Relaxed structures from a DFT study of these cases:
- O on N's site with added H near the interface of Si3N4 on the polar faces of GaN
- O on N's site near the interface of Si3N4 on the polar faces of GaN

They can include metastable forms and reference structures, such as a clean host or a free molecule. Learned potentials proposed many of the starting structures, and made any amorphous part.

A periodic cell (Ga75H22N145OSi50, charge +2), relaxed in r2SCAN:
293
Lattice="11.4786 0 0 -0.4415 11.4701 0 -0.2932 -0.2245 23.9293" pbc="T T T"
H 7.236 10.283 0.028
N 10.158 1.23 0.445
N 0.031 6.626 0.551
N 9.182 4.402 0.693
N 1.684 0.428 0.845
N 6.991 1.963 0.81
N 3.837 2.712 0.842
N 0.76 3.564 0.84
N 6.129 4.979 0.771
N 2.166 8.852 0.832
N 10.536 9.629 0.785
N 4.3 11.089 0.784
N 3.056 5.773 0.876
N 8.301 7.35 0.936
N 5.264 8.075 0.9
N 7.414 10.397 1.016
Ga 8.739 2.495 1.243
Ga 10.132 7.834 1.344
Ga 9.229 10.967 1.306
Ga 6.526 0.267 1.441
Ga 3.371 0.898 1.449
Ga 0.401 1.676 1.35
Ga 5.687 3.17 1.404
Ga 10.949 4.872 1.419
Ga 4.751 6.259 1.412
Ga 1.781 7.026 1.362
Ga 0.839 10.177 1.378
Ga 2.581 4.08 1.462
Ga 7.843 5.555 1.463
Ga 3.915 9.335 1.487
Ga 6.997 8.609 1.562
N 0.354 1.734 3.335
N 8.793 2.497 3.277
N 10.963 4.825 3.348
N 10.101 7.838 3.318
N 9.216 10.927 3.298
N 6.529 0.187 3.402
N 3.471 0.941 3.406
N 5.649 3.255 3.372
N 2.567 3.995 3.41
N 7.873 5.542 3.393
N 4.812 6.311 3.391
N 1.688 7.083 3.357
N 3.906 9.356 3.413
N 0.81 10.115 3.361
N 7 8.604 3.474
Ga 7.005 1.987 3.939
Ga 1.679 0.442 3.972
Ga 10.091 1.225 3.974
Ga 3.896 2.726 4.018
Ga 0.801 3.5 3.985
Ga 9.208 4.258 3.975
Ga 6.096 5.022 4.012
Ga 3.02 5.799 3.971
Ga -0.054 6.596 4.009
Ga 8.349 7.328 4.013
Ga 2.118 8.855 4.011
Ga 10.528 9.638 3.965
Ga 7.453 10.421 3.996
Ga 4.339 11.15 4.045
Ga 5.223 8.077 4.052
N 6.995 1.973 5.926
N 3.017 5.795 5.949
N 10.525 9.631 5.941
N 1.683 0.446 5.957
N 10.094 1.205 5.95
N 3.896 2.733 5.978
N 0.808 3.498 5.952
N 9.21 4.26 5.953
N 6.108 5.023 5.969
N -0.071 6.574 5.972
N 8.338 7.334 5.977
N 5.222 8.087 5.999
N 2.125 8.865 5.97
N 7.449 10.403 5.963
N 4.336 11.149 5.998
Ga 8.753 2.458 6.539
Ga 7.871 5.542 6.539
Ga 6.549 0.195 6.58
Ga 3.44 0.955 6.607
Ga 0.38 1.719 6.605
Ga 5.664 3.231 6.575
Ga 2.574 4.013 6.586
Ga 10.989 4.777 6.565
Ga 4.774 6.291 6.588
Ga 1.712 7.078 6.581
Ga 10.103 7.868 6.592
Ga 6.993 8.62 6.561
Ga 3.886 9.364 6.599
Ga 0.807 10.142 6.605
Ga 9.214 10.896 6.591
N 8.744 2.441 8.521
N 5.661 3.229 8.541
N 10.988 4.769 8.547
N 7.881 5.542 8.525
N 4.784 6.278 8.549
N 1.71 7.078 8.535
N 6.992 8.612 8.541
N 3.885 9.346 8.549
N 6.539 0.177 8.557
N 3.441 0.956 8.573
N 0.387 1.716 8.593
N 2.571 4.008 8.557
N 10.096 7.884 8.584
N 0.81 10.136 8.588
N 9.211 10.89 8.565
Ga 9.204 4.216 8.963
Ga 8.32 7.344 9.038
Ga 6.109 5.003 9.145
Ga -0.046 6.583 9.127
Ga 5.214 8.073 9.127
Ga 10.097 1.198 9.171
Ga 6.968 1.958 9.162
Ga 3.888 2.737 9.204
Ga 0.839 3.492 9.233
Ga 3.005 5.787 9.186
Ga 2.128 8.852 9.211
Ga 7.442 10.397 9.17
Ga 4.308 11.13 9.165
Ga 1.706 0.429 9.271
Ga 10.546 9.678 9.271
H 9.345 5.407 10.582
O 8.321 7.348 11.048
N 10.062 1.258 11.117
N 6.992 1.977 11.14
N 9.224 4.505 11.056
N 6.104 4.983 11.109
N 2.983 5.794 11.139
N -0.074 6.624 11.061
N 5.247 8.039 11.07
N 7.442 10.391 11.149
N 4.28 11.092 11.107
N 3.892 2.746 11.164
N 0.844 3.505 11.245
N 2.144 8.832 11.174
N 1.712 0.419 11.259
N 10.543 9.749 11.313
Ga 6.468 0.156 11.715
Ga 8.748 2.499 11.7
Ga 11.083 4.857 11.744
Ga 4.75 6.261 11.712
Ga 6.935 8.649 11.725
Ga 5.64 3.198 11.791
Ga 1.687 7.062 11.822
Ga 10.178 7.928 11.769
Ga 3.924 9.289 11.753
Ga 3.483 0.955 11.867
Ga 0.36 1.694 11.862
Ga 2.621 4.039 11.935
Ga 7.699 5.606 11.873
Ga 9.129 11.009 11.89
Ga 0.95 10.111 12.027
H 3.742 1.107 13.439
H 0.182 1.498 13.391
N 6.119 0.007 13.544
N 8.964 2.983 13.501
N 10.82 5.208 13.621
N 5.035 6.099 13.592
N 10.003 7.819 13.627
N 6.997 8.261 13.565
N 8.099 5.794 13.679
N 1.408 7.138 13.736
N 4.071 8.684 13.734
N 2.955 4.289 13.798
N 9.044 0.007 13.915
N 5.58 3.137 13.857
N 1.575 9.818 13.953
H 6.55 3.384 14.089
H -0.005 4.54 14.088
Si 9.182 4.584 14.097
H 4.276 9.619 14.125
Si 8.416 7.452 14.18
Si 5.497 7.609 14.202
Si -0.196 6.85 14.295
Si 4.558 4.653 14.365
H 0.468 2.649 14.469
Si 2.395 8.343 14.49
H 9.348 10.993 14.478
Si 5.604 1.332 14.587
Si 6.977 11.194 14.623
Si 8.853 1.739 14.696
N 0.56 3.409 15.146
N 7.277 1.399 15.257
Si 2.186 3.912 15.276
Si 0.902 10.6 15.253
N 1.527 0.809 15.494
N 9.211 4.307 15.748
N 10.676 10.64 15.669
N 3.38 2.741 15.838
N 4.667 0.462 15.896
N 10.115 1.838 15.88
N 5.708 7.66 15.9
N 8.48 7.883 15.862
N 6.603 10.184 15.918
N -0.385 6.797 16.023
N 4.716 4.838 16.085
Si 10.631 3.453 16.191
N 2.816 8.042 16.163
Si -0.096 0.798 16.279
Si 3.025 1.181 16.277
H 9.017 5.077 16.377
N 1.957 5.264 16.393
Si 7.045 8.604 16.458
Si 9.811 7.592 16.919
Si 4.385 7.929 16.905
N 1.295 10.024 16.887
Si 5.28 10.87 16.928
Si 4.545 3.344 16.986
H 6.444 2.078 17.082
Si 3.452 5.399 17.208
Si 0.509 5.754 17.168
Si -0.358 10.197 17.3
N 4.254 9.58 17.521
N 11.083 4.212 17.619
Si 2.517 9.17 17.611
N 5.7 2.364 17.721
H 6.819 6.043 17.84
N 2.594 1.356 17.919
N 10.308 8.92 17.947
N -0.142 0.319 17.994
N 9.401 6.431 18.091
N 4.074 6.701 18.1
N 6.855 0.124 18.173
N 3.496 4.002 18.192
N 7.089 8.773 18.159
H 2.066 0.608 18.344
N 0.609 6.752 18.592
H 8.716 2.146 18.721
Si 7.929 5.989 18.805
Si 2.678 2.729 18.939
Si 7.375 10.368 18.892
N 9.654 2.207 19.108
Si 10.066 3.886 19.065
Si 5.906 1.277 19.162
N 8.362 4.425 19.345
N 2.112 8.852 19.336
Si 10.368 0.686 19.421
Si 10.572 6.512 19.383
N 8.985 10.676 19.502
Si 6.507 8.127 19.73
Si 10.113 9.299 19.656
Si 4.285 6.276 19.834
N 4.98 -0.074 19.953
N 1.31 3.027 19.969
Si 1.611 7.27 19.951
N 3.836 2.289 20.104
N 10.938 4.977 20.08
N 5.432 4.899 20.169
N 2.572 5.861 20.271
N 7.503 6.861 20.253
N 9.9 7.771 20.322
N 4.898 7.924 20.275
N 6.646 9.755 20.324
N 6.412 2.471 20.375
Si 7.12 4.037 20.446
N 2.146 0.321 20.503
Si 1.135 4.653 20.62
N -0.024 9.89 20.602
Si 1.721 10.066 20.588
Si 3.78 0.734 20.798
Si 4.903 3.364 20.761
Si 4.783 9.734 20.811
N 10.992 0.937 21.134
Si 1.134 1.596 21.058
H -0.383 10.703 21.121
Si 8.697 7.373 21.481
H 0.168 8.233 21.527
N 0.707 7.367 21.565
N 3.138 9.876 21.68
Si 7.263 10.096 21.926
N 8.364 0.287 22.144
N 7.363 4.304 22.183
N 0.78 4.829 22.328
N 8.208 8.747 22.331
N 4.516 3.635 22.416
N 9.55 6.026 22.369
N 5.531 10.145 22.411
H 7.559 0.834 22.475
N 4.079 0.938 22.475
Si 9.804 1.259 22.497
N 1.676 2.297 22.542
N 10.121 3.034 22.523
H 5.489 6.122 22.572
Si -0.16 6.236 22.653
Si 8.97 4.396 22.842
Si 5.785 4.724 22.947
Si 3.428 2.403 23.049
Si 0.381 3.351 23.045
Si 4.05 10.825 22.962
H 1.93 8.625 23.739
H 10.169 9.386 23.692
H 5.013 7.905 23.809
H 7.951 7.278 23.854

A periodic cell (Ga75H22N145OSi50, charge +2), relaxed in r2SCAN:
293
Lattice="11.4786 0 0 -0.4415 11.4701 0 -0.2932 -0.2245 23.9293" pbc="T T T"
H 7.243 10.299 0.029
N 10.16 1.233 0.446
N 0.033 6.631 0.549
N 9.185 4.406 0.691
N 1.688 0.435 0.847
N 6.995 1.969 0.806
N 3.841 2.716 0.842
N 0.762 3.568 0.841
N 6.132 4.983 0.767
N 2.17 8.859 0.832
N 10.539 9.637 0.785
N 4.304 11.094 0.785
N 3.06 5.779 0.877
N 8.306 7.357 0.934
N 5.269 8.081 0.898
N 7.418 10.405 1.017
Ga 8.741 2.501 1.245
Ga 10.136 7.841 1.345
Ga 9.233 10.975 1.31
Ga 6.53 0.275 1.443
Ga 0.403 1.681 1.352
Ga 5.692 3.175 1.405
Ga 10.952 4.878 1.418
Ga 4.757 6.265 1.41
Ga 1.785 7.032 1.36
Ga 0.843 10.184 1.377
Ga 3.376 0.904 1.451
Ga 2.584 4.085 1.46
Ga 7.846 5.562 1.458
Ga 3.92 9.34 1.488
Ga 7.001 8.616 1.561
N 0.358 1.743 3.337
N 8.8 2.508 3.273
N 10.97 4.836 3.346
N 10.108 7.849 3.318
N 9.222 10.941 3.299
N 6.537 0.199 3.404
N 3.478 0.95 3.406
N 5.658 3.264 3.373
N 2.574 4.003 3.408
N 7.879 5.553 3.386
N 4.821 6.32 3.389
N 1.695 7.093 3.357
N 3.914 9.366 3.413
N 0.817 10.126 3.36
N 7.006 8.615 3.472
Ga 7.017 1.999 3.946
Ga 1.685 0.454 3.971
Ga 10.094 1.24 3.98
Ga 3.905 2.736 4.017
Ga 0.807 3.51 3.984
Ga 9.213 4.269 3.972
Ga 6.106 5.031 4.014
Ga 3.03 5.807 3.964
Ga -0.048 6.605 4.008
Ga 8.353 7.337 4.009
Ga 2.126 8.868 4.006
Ga 10.534 9.652 3.961
Ga 7.459 10.432 3.997
Ga 4.348 11.161 4.046
Ga 5.232 8.086 4.051
N 7.013 1.99 5.931
N 9.218 4.278 5.94
N 3.031 5.803 5.943
N 10.533 9.655 5.936
N 1.693 0.46 5.957
N 10.097 1.228 5.956
N 3.909 2.744 5.977
N 0.816 3.51 5.951
N 6.124 5.035 5.97
N -0.061 6.587 5.977
N 8.344 7.347 5.972
N 5.231 8.098 5.999
N 2.137 8.882 5.966
N 7.458 10.417 5.963
N 4.349 11.163 5.999
Ga 6.563 0.214 6.585
Ga 3.451 0.968 6.605
Ga 0.385 1.731 6.606
Ga 8.766 2.492 6.573
Ga 5.678 3.242 6.577
Ga 2.584 4.022 6.58
Ga 10.986 4.78 6.565
Ga 7.89 5.55 6.552
Ga 4.79 6.299 6.584
Ga 1.733 7.091 6.555
Ga 10.105 7.891 6.57
Ga 7.003 8.634 6.56
Ga 3.899 9.379 6.597
Ga 0.816 10.157 6.598
Ga 9.219 10.92 6.594
N 8.766 2.504 8.541
N 5.676 3.239 8.541
N 11.007 4.791 8.54
N 7.894 5.572 8.527
N 4.796 6.287 8.546
N 1.747 7.096 8.522
N 7.002 8.631 8.541
N 3.898 9.36 8.549
N 6.554 0.197 8.561
N 3.454 0.968 8.571
N 0.395 1.727 8.593
N 2.586 4.017 8.553
N 10.11 7.914 8.564
N 0.822 10.149 8.586
N 9.217 10.917 8.568
Ga -0.012 6.609 9.002
Ga 8.334 7.364 9.032
Ga 9.223 4.292 9.114
Ga 6.128 5.013 9.14
Ga 5.227 8.082 9.121
Ga 10.094 1.234 9.184
Ga 6.998 1.981 9.176
Ga 3.908 2.747 9.202
Ga 0.849 3.505 9.22
Ga 3.025 5.79 9.174
Ga 2.141 8.87 9.2
Ga 7.451 10.414 9.176
Ga 4.325 11.146 9.163
Ga 1.718 0.446 9.264
Ga 10.553 9.706 9.261
H 10.308 6.267 10.747
N -0.231 6.61 11.001
O 8.359 7.393 11.044
N 10.067 1.26 11.129
N 9.227 4.371 11.06
N 6.146 4.991 11.101
N 2.984 5.785 11.134
N 5.246 8.034 11.066
N 4.278 11.082 11.106
N 7 1.961 11.152
N 3.912 2.753 11.163
N 0.865 3.486 11.237
N 2.12 8.804 11.17
N 7.443 10.387 11.156
N 1.734 0.417 11.251
N 10.556 9.804 11.315
Ga 6.471 0.161 11.718
Ga 8.769 2.561 11.697
Ga 4.793 6.244 11.706
Ga 6.933 8.643 11.727
Ga 3.925 9.283 11.744
Ga 5.671 3.204 11.786
Ga 11.007 4.704 11.766
Ga 7.846 5.554 11.757
Ga 10.136 8.055 11.828
Ga 3.499 0.961 11.863
Ga 0.366 1.669 11.855
Ga 2.629 4.02 11.938
Ga 1.762 7.048 11.861
Ga 9.111 11.048 11.9
Ga 0.96 10.126 12.029
H 3.737 1.107 13.438
H 0.213 1.489 13.39
N 6.107 -0.007 13.546
N 8.956 2.955 13.545
N 10.805 5.192 13.616
N 8.096 5.776 13.624
N 5.009 6.09 13.593
N 6.981 8.251 13.567
N 1.382 7.132 13.721
N 9.985 7.817 13.651
N 4.053 8.676 13.727
N 2.944 4.279 13.799
N 9.034 -0.009 13.929
N 5.577 3.129 13.861
N 1.558 9.812 13.954
H 6.545 3.376 14.096
H -0.019 4.533 14.098
Si 9.15 4.564 14.106
H 4.262 9.612 14.114
Si 8.385 7.415 14.174
Si 5.481 7.597 14.198
Si -0.22 6.828 14.292
Si 4.551 4.638 14.365
H 0.448 2.643 14.468
Si 2.382 8.344 14.491
H 9.335 10.971 14.489
Si 5.598 1.321 14.589
Si 6.963 11.176 14.625
Si 8.841 1.716 14.716
N 0.543 3.402 15.146
N 7.262 1.375 15.272
Si 2.173 3.898 15.276
Si 0.887 10.597 15.257
N 1.516 0.803 15.501
N 10.663 10.637 15.673
N 3.369 2.731 15.839
N 9.198 4.322 15.762
N 4.655 0.45 15.897
N 10.1 1.83 15.905
N 5.69 7.647 15.896
N 8.459 7.848 15.86
N 6.59 10.165 15.919
N -0.393 6.784 16.018
N 4.707 4.827 16.085
Si 10.613 3.449 16.193
N 2.8 8.033 16.156
Si -0.106 0.794 16.293
Si 3.017 1.171 16.281
H 9.03 5.097 16.392
N 1.949 5.254 16.389
Si 7.031 8.584 16.457
Si 9.798 7.579 16.915
Si 4.369 7.918 16.902
N 1.283 10.012 16.886
Si 5.27 10.858 16.926
Si 4.537 3.334 16.986
H 6.433 2.065 17.079
Si 3.443 5.387 17.206
Si 0.501 5.742 17.169
Si -0.37 10.187 17.302
N 4.241 9.568 17.517
N 11.077 4.203 17.621
Si 2.505 9.163 17.613
N 5.691 2.353 17.72
H 6.812 6.035 17.841
N 2.587 1.346 17.923
N 10.294 8.909 17.942
N -0.146 0.306 18.003
N 9.395 6.42 18.09
N 4.059 6.693 18.098
N 6.846 0.111 18.171
N 3.487 3.993 18.191
N 7.08 8.76 18.158
H 2.054 0.6 18.346
N 0.603 6.746 18.588
H 8.715 2.138 18.718
Si 7.923 5.98 18.806
Si 2.671 2.721 18.941
Si 7.367 10.356 18.889
N 9.649 2.198 19.116
Si 10.062 3.878 19.068
Si 5.901 1.267 19.16
N 8.357 4.416 19.343
N 2.104 8.846 19.337
Si 10.361 0.677 19.428
Si 10.567 6.504 19.381
N 8.976 10.666 19.503
Si 6.501 8.117 19.731
Si 10.105 9.29 19.654
Si 4.278 6.268 19.832
Si 1.605 7.263 19.949
N 4.973 -0.081 19.953
N 1.303 3.02 19.971
N 3.829 2.284 20.106
N 10.934 4.971 20.08
N 5.427 4.892 20.164
N 2.565 5.853 20.27
N 7.498 6.853 20.254
N 9.895 7.763 20.32
N 4.891 7.915 20.273
N 6.64 9.746 20.324
N 6.406 2.463 20.373
Si 7.118 4.027 20.445
N 2.141 0.315 20.508
Si 1.131 4.647 20.621
N -0.03 9.884 20.599
Si 1.716 10.06 20.591
Si 3.775 0.729 20.8
Si 4.898 3.359 20.758
Si 4.778 9.727 20.812
N 10.988 0.929 21.138
Si 1.129 1.591 21.061
H -0.39 10.695 21.119
Si 8.694 7.366 21.48
H 0.163 8.229 21.523
N 0.704 7.364 21.562
N 3.134 9.871 21.682
Si 7.26 10.09 21.925
N 8.362 0.282 22.147
N 7.363 4.298 22.18
N 0.778 4.827 22.328
N 8.206 8.742 22.328
N 4.515 3.633 22.414
N 9.549 6.023 22.368
N 5.528 10.139 22.411
H 7.557 0.827 22.48
N 4.077 0.935 22.475
Si 9.801 1.256 22.501
N 1.675 2.295 22.543
N 10.121 3.031 22.523
H 5.491 6.119 22.565
Si -0.161 6.234 22.652
Si 8.97 4.393 22.841
Si 5.785 4.722 22.944
Si 3.428 2.402 23.049
Si 0.38 3.349 23.046
Si 4.05 10.824 22.963
H 1.937 8.632 23.739
H 10.173 9.394 23.693
H 5.018 7.913 23.807
H 7.957 7.29 23.852

A periodic cell (Ga75H22N145OSi50, charge +1, net moment 1 μB), relaxed in r2SCAN:
293
Lattice="11.4786 0 0 -0.4415 11.4701 0 -0.2932 -0.2245 23.9293" pbc="T T T"
H 7.222 10.288 0.025
N 10.158 1.232 0.441
N 0.032 6.627 0.546
N 9.182 4.403 0.688
N 1.684 0.431 0.833
N 6.991 1.965 0.798
N 3.839 2.714 0.839
N 0.762 3.565 0.837
N 6.13 4.979 0.766
N 2.166 8.855 0.825
N 10.535 9.633 0.777
N 4.299 11.093 0.782
N 3.058 5.774 0.864
N 8.3 7.352 0.929
N 5.263 8.076 0.894
N 7.411 10.399 1.01
Ga 8.736 2.498 1.248
Ga 10.13 7.838 1.342
Ga 9.227 10.969 1.306
Ga 6.526 0.272 1.445
Ga 3.368 0.901 1.45
Ga 0.4 1.676 1.352
Ga 5.69 3.171 1.407
Ga 10.949 4.872 1.418
Ga 4.751 6.26 1.413
Ga 1.784 7.028 1.36
Ga 0.838 10.181 1.374
Ga 2.582 4.085 1.462
Ga 7.843 5.557 1.462
Ga 3.914 9.337 1.486
Ga 6.995 8.61 1.561
N 0.35 1.735 3.329
N 8.79 2.501 3.271
N 10.96 4.826 3.339
N 1.69 7.085 3.346
N 10.098 7.842 3.308
N 9.212 10.933 3.289
N 6.527 0.192 3.398
N 3.467 0.944 3.401
N 5.649 3.258 3.369
N 2.566 3.998 3.405
N 7.869 5.545 3.384
N 4.811 6.311 3.387
N 3.905 9.359 3.407
N 0.808 10.119 3.351
N 6.997 8.606 3.467
Ga 1.675 0.445 3.976
Ga 10.086 1.23 3.979
Ga 7.005 1.991 3.951
Ga 3.896 2.729 4.02
Ga 0.798 3.501 3.984
Ga 9.204 4.263 3.98
Ga 6.097 5.025 4.021
Ga 3.019 5.802 3.975
Ga -0.056 6.598 4
Ga 8.345 7.329 4.015
Ga 2.115 8.859 4.008
Ga 10.524 9.644 3.961
Ga 7.45 10.423 3.998
Ga 4.337 11.153 4.045
Ga 5.221 8.078 4.054
N 10.085 1.212 5.947
N 6.994 1.978 5.926
N 0.801 3.498 5.942
N 9.204 4.269 5.942
N 3.014 5.797 5.947
N -0.072 6.577 5.948
N 10.519 9.643 5.925
N 1.677 0.451 5.952
N 3.895 2.735 5.974
N 6.109 5.025 5.971
N 8.334 7.335 5.966
N 5.215 8.086 5.994
N 2.119 8.871 5.959
N 7.444 10.406 5.956
N 4.333 11.153 5.991
Ga 6.548 0.199 6.588
Ga 3.435 0.956 6.607
Ga 0.369 1.722 6.611
Ga 8.751 2.474 6.564
Ga 5.663 3.234 6.588
Ga 2.567 4.011 6.582
Ga 10.981 4.783 6.564
Ga 7.872 5.546 6.569
Ga 4.774 6.288 6.598
Ga 1.703 7.083 6.573
Ga 10.103 7.874 6.577
Ga 6.992 8.62 6.564
Ga 3.88 9.367 6.596
Ga 0.798 10.147 6.605
Ga 9.206 10.902 6.6
N 8.743 2.474 8.52
N 5.655 3.225 8.545
N 2.562 4.003 8.546
N 10.999 4.784 8.52
N 7.875 5.56 8.542
N 1.7 7.087 8.521
N 10.111 7.899 8.532
N 6.983 8.613 8.523
N 3.873 9.353 8.54
N 6.534 0.179 8.556
N 3.43 0.954 8.565
N 0.371 1.718 8.591
N 4.775 6.271 8.557
N 0.802 10.143 8.581
N 9.199 10.896 8.569
Ga 9.22 4.268 9.05
Ga -0.066 6.593 9.117
Ga 8.342 7.361 9.066
Ga 5.211 8.078 9.109
Ga 10.071 1.213 9.187
Ga 6.977 1.963 9.175
Ga 3.878 2.733 9.202
Ga 0.824 3.499 9.229
Ga 6.118 4.998 9.182
Ga 2.979 5.786 9.159
Ga 2.116 8.857 9.205
Ga 7.43 10.388 9.185
Ga 4.302 11.135 9.165
Ga 1.691 0.434 9.271
Ga 10.536 9.677 9.274
O 8.476 7.653 10.931
N 9.283 4.254 10.984
N -0.101 6.636 11.046
N 10.033 1.238 11.132
N 5.941 4.877 11.117
N 2.889 5.785 11.117
N 5.202 8.048 11.053
N 4.256 11.091 11.109
N 6.969 1.936 11.151
N 3.822 2.706 11.161
N 0.808 3.512 11.238
H 8.61 4.99 11.202
N 2.119 8.832 11.171
N 7.405 10.377 11.161
N 1.686 0.42 11.254
N 10.563 9.772 11.321
Ga 4.626 6.269 11.615
Ga 6.455 0.133 11.719
Ga 8.734 2.531 11.707
Ga 10.987 4.868 11.664
Ga 10.152 7.947 11.748
Ga 6.969 8.57 11.686
Ga 3.9 9.293 11.731
Ga 0.323 1.697 11.849
Ga 5.583 3.116 11.764
Ga 1.625 7.068 11.81
Ga 3.445 0.933 11.869
Ga 2.577 4.023 11.919
Ga 9.108 10.994 11.866
Ga 0.921 10.118 12.012
Ga 7.005 5.886 12.379
H 3.716 1.086 13.441
H 0.182 1.515 13.388
N 8.913 2.965 13.548
N 5.154 6.076 13.529
N 6.1 -0.011 13.556
N 10.786 5.197 13.589
N 10.012 7.822 13.627
N 7.012 8.281 13.593
N 1.4 7.119 13.739
N 4.061 8.652 13.736
N 2.975 4.325 13.786
N 9.028 -0.005 13.934
N 5.576 3.108 13.857
N 8.099 5.801 13.873
H 6.563 3.325 14.049
H -0.021 4.526 14.01
N 1.579 9.807 13.958
Si 9.174 4.557 14.129
H 4.26 9.593 14.117
Si 8.447 7.476 14.225
Si 5.505 7.637 14.207
Si 4.582 4.627 14.346
Si -0.21 6.83 14.281
H 0.481 2.646 14.457
Si 2.379 8.329 14.489
H 9.33 10.97 14.479
Si 5.601 1.313 14.595
Si 6.965 11.176 14.625
Si 8.841 1.718 14.718
N 0.577 3.405 15.136
N 7.262 1.373 15.282
Si 2.196 3.923 15.261
Si 0.91 10.59 15.256
N 1.528 0.801 15.495
N 10.686 10.623 15.683
N 3.382 2.742 15.826
N 9.243 4.282 15.784
N 4.657 0.456 15.91
N 10.125 1.824 15.889
N 5.712 7.651 15.905
N 8.506 7.941 15.892
N 6.585 10.177 15.93
N -0.383 6.789 16.023
N 4.723 4.84 16.067
Si 10.66 3.436 16.194
N 2.819 8.037 16.167
Si -0.092 0.784 16.279
Si 3.021 1.183 16.273
H 9.071 5.076 16.388
N 1.967 5.267 16.388
Si 7.048 8.609 16.469
Si 9.83 7.6 16.931
Si 4.388 7.927 16.907
N 1.311 10.028 16.897
Si 5.274 10.868 16.933
Si 4.552 3.343 16.971
H 6.445 2.069 17.071
Si 3.46 5.399 17.199
Si 0.516 5.748 17.165
Si -0.34 10.194 17.312
N 4.258 9.572 17.533
N -0.364 4.2 17.626
Si 2.523 9.165 17.617
N 5.707 2.365 17.714
H 6.83 6.046 17.838
N 2.591 1.365 17.915
N -0.131 0.314 18.003
N 10.337 8.916 17.968
N 9.412 6.433 18.096
N 4.084 6.696 18.1
N 6.858 0.122 18.179
N 3.508 4.003 18.182
N 7.087 8.772 18.17
H 2.053 0.621 18.335
N 0.619 6.746 18.594
H 8.735 2.145 18.691
Si 7.939 5.99 18.804
Si 2.684 2.735 18.933
Si 7.378 10.367 18.897
N 9.659 2.205 19.11
Si 10.078 3.884 19.059
Si 5.911 1.279 19.158
N 8.37 4.424 19.342
N 2.114 8.85 19.343
Si 10.373 0.684 19.421
Si 10.581 6.511 19.386
N 8.989 10.673 19.508
Si 6.511 8.125 19.736
Si 10.123 9.299 19.668
Si 4.291 6.274 19.833
N 4.983 -0.073 19.952
N 1.32 3.029 19.97
Si 1.617 7.266 19.952
N 3.843 2.291 20.096
N 10.943 4.975 20.082
N 5.439 4.899 20.165
N 2.58 5.858 20.273
N 7.508 6.859 20.254
N 9.908 7.769 20.329
N 4.901 7.922 20.279
N 6.648 9.755 20.33
N 6.416 2.472 20.371
Si 7.128 4.036 20.442
N 2.151 0.322 20.501
Si 1.141 4.652 20.621
N -0.018 9.889 20.622
Si 1.726 10.066 20.594
Si 3.784 0.738 20.794
Si 4.909 3.365 20.757
Si 4.787 9.735 20.813
N 10.997 0.939 21.134
Si 1.139 1.598 21.056
H -0.375 10.706 21.136
Si 8.703 7.37 21.482
H 0.179 8.231 21.531
N 0.715 7.363 21.567
N 3.143 9.876 21.683
Si 7.267 10.097 21.93
N 8.368 0.288 22.145
N 7.367 4.303 22.178
N 0.784 4.828 22.327
N 8.212 8.747 22.328
N 4.518 3.636 22.411
N 9.553 6.023 22.367
N 5.534 10.148 22.413
H 7.567 0.83 22.492
N 4.083 0.941 22.47
Si 9.807 1.26 22.501
N 1.681 2.299 22.539
N 10.125 3.034 22.521
H 5.497 6.12 22.566
Si -0.156 6.234 22.655
Si 8.972 4.394 22.842
Si 5.788 4.723 22.945
Si 3.431 2.405 23.048
Si 0.385 3.35 23.045
Si 4.053 10.829 22.963
H 1.933 8.627 23.732
H 10.166 9.389 23.685
H 7.948 7.279 23.847
H 5.01 7.904 23.804
